Simulation summary

compound; space group; case; functional; remark; result
uncharged 180° domain wall in a CuInP2S6-type monolayer of CuInP2Se6; -; at +4% biaxial strain, started between two rows of mobile ions, two walls per 2 cells; DFT-PBEsol; "not checked against measurements; the wall may be at a saddle, and functionals differ widely"; "domain wall formation energy (< 0 when stripe domains are lower in energy) -8.52 meV/Å; ratio of the peak polar displacement between domain walls to that of the monodomain layer 1.04"
Ni3C; R-3c, no. 167; r2SCAN structure; r²SCAN + Boltzmann transport with a constant mean free path; "this method missed its lab check; the bands' parts of the mean Hall coefficient nearly cancel, so unequal scattering could change even its sign"; "initial slope dρ_H/dB of the ordinary Hall resistivity for B ∥ a at 295 K (negative if electron-like) -1.19 ×10⁻¹⁰ m³/C; low-field ordinary R_H (295 K, H ∥ c) 1.42 ×10⁻¹⁰ m³/C; directional mean of the ordinary Hall coefficient for ω_cτ ≪ 1 at 295 K (R_H < 0 for electrons) -0.319 ×10⁻¹⁰ m³/C"
gas-phase dissociative ionization e⁻ + GeH3(NEtMe) → GeH3 + NEtMe⁺ (rearranged) + 2 e⁻; -; -; ωB97M-V//ωB97X-D3(BJ); not checked against measurements; thermochemical onset at 0 K 8.13 eV
5-atom palladium cluster on the (0001) surface of ruthenium; -; lowest form found, unreacted with the surface; DFT-PBEsol; "the same calculation in r2SCAN+rVV10 missed its lab check; a larger cell may hold a lower, longer shape"; dissociation energy for loss of one atom as an isolated adatom 0.56 eV
(Ca, Ti)-codoped w-Al0.67Sc0.33N with Ca on 2.08% and Ti on 2.08% of cation sites; -; stress-free, one quasi-random Al30Sc16TiCaN48 cell; DFT-r2SCAN; not checked against measurements; "unit-cell parameter a 3.285 Å; c-axis lattice parameter 5.013 Å"
corundum (Al2O3); -; substitutional Sb on the Al site, net spin 1 μB at charge -3 and 0 μB at charge -4, in a metastable form at charge -3; HISS; "one charge is never the lowest (negative U); an unsure charge correction; such values missed their lab check"; "reorganisation energy λ for q = -3, starting at the q = -4 equilibrium geometry 1.50 eV; mean number of phonons emitted (Huang–Rhys factor) on relaxing in charge state -3 from the charge -4 geometry 43; ħΩ (charge -3, -3/-4 configuration coordinate) 28 meV; reorganisation energy λ for q = -4, starting at the q = -3 equilibrium geometry 1.57 eV; mean number of phonons emitted (Huang–Rhys factor) on relaxing in charge state -4 from the charge -3 geometry 44; ħΩ (charge -4, -3/-4 configuration coordinate) 29 meV"
1st TS for Si-Ge cleavage with HF2⁻(aq) as the etching species and the SiH(SiH3)2-GeH3 cluster standing in for SiGe; -; "3 further explicit waters, etchant at 1 mol/L, associative path; at this point: Si-F forms"; ωB97M-V/SMD//B3LYP-D4; -; "Si–Ge(leaving group) Wiberg bond index 0.81; IAO-derived charge of the silicon center 0.31 e; IAO partial charge of the leaving germanium atom 0.04 e; Wiberg index for the partially formed Si-F bond 0.21"
gas-phase ion-pair formation e⁻ + MoCpMe(CO)3 → MoCp(CO)3⁺ + CH3⁻ + e⁻; -; -; B2GP-PLYP-D3(BJ)//ωB97X-D3(BJ); not checked against measurements; thermochemical onset at 0 K 9.35 eV
amorphous InGaZnO4; -; "O atom (neighbours Ga at 1.89 Å (which has 5 O), Zn at 1.99 Å (4 O), Zn at 2.06 Å (4 O), Ga at 2.10 Å (5 O); 2.58 Å from the defect) at an O vacancy holding two H (charge +1; as two H on metals; the missing O was bonded to 2 In, 1 Ga and 1 Zn; nearest metals Ga at 2.1 Å, In at 2.2 Å, Zn at 2.3 Å, In at 2.5 Å and Zn at 3.2 Å)"; LAK on r²SCAN geometries; "a learned potential made the glass; the structure isn't a minimum in HSE06; this form is never the stable one in HSE06"; "s-like net spin within the atom's PAW radius 0.004 electrons; p component of the local spin magnetization in the PAW sphere 0.082 electrons"
[Cr(NH3)2(H2O)4]3+ = [Cr(NH3)2(OH)(H2O)3]2+ + H+ (aqueous); -; -; r²SCAN-D4/SMD//B3LYP-D4 with no outer waters and a literature proton hydration energy; "the same calculation in ωB97M-V/SMD missed its lab check; the method's mean absolute error on like measurements is 4.0 log units"; pKa value at 25 °C -3.3
C2H5 overlayer on Rh(111); -; 1.01 nm² cell; rev-vdW-DF2; -; "Φ(θ = 1.0 nm⁻²) 5.04 eV; average Bader charge per adsorbate at a coverage of 1.0 nm⁻² -0.07 e; Φ(θ = 2.0 nm⁻²) 4.78 eV; average Bader charge per adsorbate at a coverage of 2.0 nm⁻² -0.09 e; Φ(θ = 3.0 nm⁻²) 4.58 eV; average Bader charge per adsorbate at a coverage of 3.0 nm⁻² -0.11 e"
FSG (SiOF) with 7 at.% F (modeled as Si36F8O68); -; one triplet O2 molecule, at one cell's lowest site, centred 3.15 Å from the nearest atom of the undisturbed glass, closest contact O to O 3.05 Å, at rest; r²SCAN+rVV10; "the glass is a bond-switching model; the search can miss sites where the gas takes an electron or reacts"; "overall charge on the molecule by Bader partitioning -0.01 e; ratio of the molecule's spin magnetic moment to its gas-phase value 0.99; separation of the bonded atoms in the molecule 1.225 Å; maximum host-atom displacement 0.04 Å; strain energy of the glass network 0.00 eV"
amorphous indium gallium zinc oxide with an atomic ratio of In:Ga:Zn = 10:1:1; -; In atom (bonded to 5 O at 2.05 to 2.27 Å), defect-free, quenched sample 1; HSE06 on r²SCAN geometries; "such values missed their lab check, which had only other elements; a learned potential made the glass; the sign means little, as η is near 1"; ¹¹⁵In C_Q -192 MHz
antimony incorporated at one lattice site of the silicon plane that terminates the (112) surface of tetragonal MoSi2; -; -; RPBE on rescaled rev-vdW-DF2 geometries; the same calculation in rev-vdW-DF2 missed its lab check on pure metals; "substitutional incorporation energy (Sb source: gaseous SbH3 minus 3/2 H2, Si sink: crystalline Si) -1.71 eV; segregation energy relative to the equivalent site 4.4 Å below the surface (negative if this site is favored) -2.54 eV"
a parallel bilayer of MoSe2 in AbA AbA stacking; -; under a vertical pressure of 2 GPa, sites lettered from the bottom, anions in capitals; rev-vdW-DF2; "not checked against measurements; sensitive to the choice of valence shells"; "energy (enthalpy) difference with respect to the AbA BcB configuration 148.05 meV per unit cell; interlayer distance between facing atomic planes 3.546 Å"
ruthenium–cesium neutral-atom pair in isolation; -; lowest electronic state found, head-on collision, by centre-of-mass energy; scalar-relativistic Hartree-Fock; not checked against measurements; "distance of closest approach r_0 at E = 3 eV 2.235 Å; distance of closest approach r_0 at E = 10 eV 1.821 Å; distance of closest approach r_0 at E = 30 eV 1.537 Å; distance of closest approach r_0 at E = 100 eV 1.245 Å; distance of closest approach r_0 at E = 300 eV 0.987 Å; distance of closest approach r_0 at E = 1000 eV 0.721 Å"
gas-phase dissociative ionization e⁻ + InCl2(OPh) → InCl2 + OPh⁺ + 2 e⁻; -; -; B2GP-PLYP-D3(BJ)//ωB97X-D3(BJ); not checked against measurements; thermochemical onset at 0 K 10.81 eV
RuCpEt(CO)2 adsorbed on bare β-Mo2N(001); -; coverage 0.69 per nm², intact; rev-vdW-DF2; "partly dissociated, with a bond stretched by over 18%; the surface is metastable, as it has a lower form"; d_min(Ru_ads-Mo_surf) 2.56 Å
ferroelectric orthorhombic HfO2; -; substitutional Ti on the Hf site, net spin 2 μB at charge +2 and 1 μB at charge +1; DFT-r2SCAN; "the same atoms are lower as another defect; one charge would lose its carrier to a band; such energies were too low in their lab check"; "vertical luminescence energy for conduction-band electron capture, initial defect charge +2 4.23 eV; vertical valence-band-to-defect transition energy, initial charge +2 0.71 eV"
gaseous RhO(OH)2⁻; -; singlet, anion of: dihydroxooxorhodium; ωB97X-D3(BJ); a ground state's spin is unsure; "zero-point vibrational energy (ZPVE) 0.792 eV; lowest harmonic vibrational frequency 118 1/cm; harmonic wavenumber of the highest-frequency mode 3840 1/cm"
RhSi; P213, no. 198; Si_Rh antisite paired with an Rh interstitial, lowest such form found; DFT-r2SCAN; -; "ΔV_rel, 128-site supercell 22.8 Å^3; Bader net charge of the silicon atom in the antisite defect 0.95 e; Bader net charge of the rhodium interstitial -2.02 e"
P42/nmc tetragonal HfO2:(Sc,F), Sc on 6.25% of cation sites, F on 3.12% of anion sites; -; stress-free, one quasi-random Hf30Sc2O62F2 cell; DFT-HSE06; not checked against measurements; computed bandgap (counting any defect levels) 6.4 eV
clean Mo(110); -; "reaction Mo(CO)6 → Mo(CO)5* + CO* at a full inhibitor layer of trimethoxy(propyl)silane (bound by Si(nPr)(OMe)3 → SiC5H13O2* + CH2O* + ½ H2; 2.0 per nm²), 1.54 nm² cell, gas at 10 Pa"; transition-state theory on optB88-vdW//r²SCAN+rVV10; "not checked against measurements; from a constrained structure, not a true saddle; other bonds change too; the inhibitors move aside, over an unknown barrier; the top may be a constrained point on the way into the layer; with estimated vibrations"; "Arrhenius activation energy at 250 °C, relative to the adsorbed state 1.04 eV; log10(k/s⁻¹) from the adsorbed state at 250 °C 2.1; decadic logarithm of the reverse reaction rate constant, k in s⁻¹, at 250 °C -10.3; base-10 logarithm of the reactive sticking coefficient, 250 °C -8.5"
beta-Si3N4; P63/m; Ge on Si's site next to a vacancy of N, charge -1, on the N site with 3 Si at 1.73 to 1.74 Å, atom: Si with 3 N at 1.73 to 1.80 Å, 1.7 Å from the defect; DFT-r2SCAN; the vacancy's electrons may be shared out unevenly; "Si Bader charge q (ground state) 2.08 e; change in Si Bader charge relative to the perfect crystal -1.03 e"